r2SCAN meta-GGA run on silicon carbide (SiC) in No. 186, C_Si at the Si core of the basal-plane 30° Shockley partial dislocation, 4H polytype, Burgers vector 1/3⟨1-100⟩, line along ⟨11-20⟩, glide plane (0001), core structure: glide set, with its core atoms paired along the line, one defect per 12.3 Å of line (remark: this method missed its lab check in Si) finished: defect–dislocation binding energy for q = 0, positive for attraction = 1.64 eV
r2SCAN meta-GGA run on indium phosphide (InP) in No. 216, Li_i at the In-terminated core of the 30° Shockley partial, Burgers vector 1/6⟨112⟩, line along ⟨110⟩, glide plane (111), core structure: glide set, with its core atoms paired along the line, one defect per 16.7 Å of line (remark: this method missed its lab check in Si; includes the potential of a charged line, which depends on the cell) finished: defect–dislocation binding energy at EF = EV + 0.56 eV, positive for attraction = 0.36 eV, defect–dislocation binding energy at EF = EV + 1.01 eV, positive for attraction = 0.36 eV